Q: What does DFT (r2SCAN) give for LiMgTaO4 (#91)?
A: The mean atomic volume is 11.2 Å³ per atom.

Task: estimate the DFT (r2SCAN) result for Hf8Zr7SbO32 (#35).
Answer: mean atomic volume 11.3 Å³ per atom

Q: What does DFT (r2SCAN) give for HfTaNbC3 (C2/c)?
A: The mean atomic volume is 11.6 Å³ per atom.

Q: What does DFT (r2SCAN) give for AgScInO3(OH) (#11)?
A: The mean atomic volume is 12.5 Å³ per atom.

Task: estimate the DFT (r2SCAN) result for SrMgNi4 (#216).
Answer: mean atomic volume 14.8 Å³ per atom

Task: estimate the DFT (r2SCAN) result for BaCu4Se3 (#63).
Answer: mean atomic volume 20.0 Å³ per atom

Task: estimate the DFT (r2SCAN) result for Mg2TaRu (#129).
Answer: mean atomic volume 18.2 Å³ per atom

Q: What does r2SCAN+rVV10 give for Ba3ZnGa (Cmcm)?
A: The mean atomic volume is 38.7 Å³ per atom.

Task: estimate the r2SCAN+U result for BaMn(PO4)2 (#12).
Answer: mean atomic volume 13.1 Å³ per atom

Q: What does DFT (r2SCAN) give for CsSc2ThTe2 (#99)?
A: The mean atomic volume is 32.4 Å³ per atom.

Task: estimate the r2SCAN+rVV10 result for GaSiAs (Cmc21).
Answer: mean atomic volume 21.7 Å³ per atom

Task: estimate the DFT (r2SCAN) result for ThAgAsO (#166).
Answer: mean atomic volume 19.7 Å³ per atom